DFT results

Calculations on AlAu2Ce (Fm-3m, #225) with GGA-PBEsol yield a cell volume per atom of 20.3 Å³ per atom.
With rSCAN, we obtain for TaNbRu3Co3 (P4mm) a cell volume per atom of 13.2 Å³ per atom.
With r²SCAN, we obtain for Ni4SnZr (F-43m, #216) a cell volume per atom of 13.5 Å³ per atom.
Calculations on Ag2AuF6Na3 (C2/m, #12) (biaxially strained by -0.8% in the (001) plane) with SevenNet-0 (machine-learned potential) yield a cell volume per atom of 16.2 Å³ per atom.